First-principles data

Q: What does SevenNet-l3i5+D3(BJ) (machine-learned potential) give for Sr3CdS4 in #221?
A: The longitudinal acoustic velocity (polycrystalline average) is 4.850 km/s, the transverse acoustic velocity v_T in polycrystalline form is 2.723 km/s and the Θ_D (elastic) is 306.9 K.

Task: estimate the r2SCAN+rVV10 result for PtV2Si2 in #127 (remark: doubtful: it includes the strain energy of another functional's geometry).
Answer: formation energy -0.57 eV per atom

Q: What does HSE06 hybrid DFT give for ordered Mg0.5Hg0.5S in #166 (at 6 GPa)?
A: The atomic volume is 21.7 Å³/atom.

Task: estimate the Stillinger-Weber (force field) result for ordered CdS0.4Te0.6 in #44.
Answer: B_0 49 GPa